HSE06 ΔSCF on r2SCAN+rVV10 geometries predicts that an N atom (bonded to H and 2 C) of gaseous pyrrole (isolated gas-phase molecule) has a core-level N 1s binding energy (from the vacuum level, calibrated to one measured line) of 406.18 eV and a core-level N 1s binding-energy shift (relative to N bonded to 3 H in gaseous NH3) of 0.66 eV.

HISS + transition-state theory with a kT/h prefactor gives an O vacancy near the interface of amorphous HfO2 on monolayer WSe2 (3.2 Å into the amorphous HfO2 from interface 1, total charge +1, reaction: H in the O vacancy → the vacancy + H on a nearby anion) (remark: one path at one site in one model; not checked against measurements) a log10 of the zero-point-corrected forward rate per second (at 125 °C) of -15.5, a log10 of the zero-point-corrected forward rate per second (at 400 °C) of -3.7, a log10 of the zero-point-corrected reverse rate per second (at 125 °C) of 10.9 and a log10 of the zero-point-corrected reverse rate per second (at 400 °C) of 11.9.

detailed balance with unit sticking on optB88-vdW//rev-vdW-DF2 gives CFCOH adsorbed on Ru(0001) (remark: the same calculation in rev-vdW-DF2 missed its lab check on binding energies) a log10 of the desorption rate constant in s⁻¹ (200 °C) of -27.4, a log10 of the desorption rate constant in s⁻¹ (300 °C) of -19.4 and a log10 of the desorption rate constant in s⁻¹ (400 °C) of -13.9.

transition-state theory on r2SCAN+rVV10 predicts that the etch step CH3Cl(g) → CH3 (on 2 Cu) + Cl (on 4 Cu) (CH3Cl breaking its C-Cl bond) on clean Cu(100) surface (surface area of 1.01 nm² per cell) (remark: not checked against measurements) has a log10 of the rate of crossing the barrier in s⁻¹ (from the gas at 1 Torr, per free site, 25 °C) of 2.3, a log10 of the rate of crossing the barrier in s⁻¹ (from the gas at 1 Torr, per free site, 250 °C) of 2.9, a log10 of the rate of crossing the barrier in s⁻¹ (from the gas at 1 Torr, per free site, 600 °C) of 3.5, a log10 of the rate constant of crossing the barrier in s⁻¹ (from the adsorbed state, 25 °C) of 4.3, a log10 of the rate constant of crossing the barrier in s⁻¹ (from the adsorbed state, 250 °C) of 8.3 and a log10 of the rate constant of crossing the barrier in s⁻¹ (from the adsorbed state, 600 °C) of 10.5.

HSE06 on r2SCAN+rVV10 geometries predicts that wurtzite GaN with Y on 33.3% of the cation sites (stress-free, one quasi-random Ga32Y16N48 cell, lowest unconstrained path found for polarization reversal in 48 formula units) has a calculated band gap (at the transition state) of 2.66 eV.

non-spin-polarized r2SCAN+rVV10//rev-vdW-DF2 in VASP predicts that the reaction CH3CH2CH2CH2* → CH3CH2CH2CH* + H* on tetragonal WSi2(112) (remark: the same calculation in rev-vdW-DF2 missed its lab check; these minima needn't be the lowest) has a forward barrier from the local minimum just before the transition state of 1.443 eV and a reverse barrier from the local minimum just after the transition state of 0.108 eV.

binary-encounter-Bethe (BEB) theory on Hartree-Fock orbitals with an ωB97M-V threshold predicts that gaseous ZrEt (name: ethylzirconium) (remark: not checked against measurements; Hartree-Fock's electronic state may differ from DFT's; a ground state's spin is unsure) has an electron-impact ionization rate coefficient (Maxwellian electrons, kT = 2 eV) of 2.6e-15 m³/s, an electron-impact ionization rate coefficient (Maxwellian electrons, kT = 3 eV) of 1.1e-14 m³/s, an electron-impact ionization rate coefficient (Maxwellian electrons, kT = 5 eV) of 3.8e-14 m³/s and an electron-impact ionization rate coefficient (Maxwellian electrons, kT = 10 eV) of 1.3e-13 m³/s.

r²SCAN gives an O atom (bonded to 1 In and 3 Zn; 3.73 Å from the defect) at interstitial H (charge +1; as a hydroxyl; nearest metals Zn at 2.3 Å, Zn at 2.4 Å, Zn at 2.4 Å, Zn at 2.5 Å and Zn at 2.9 Å) in amorphous In-Zn-O with In:Zn = 1:5 (remark: such values missed their lab check; a learned potential made the glass; includes a lasting rearrangement of the glass) a quadrupole coupling C_Q of ¹⁷O of -2.18 MHz and a field-gradient asymmetry η of 0.34.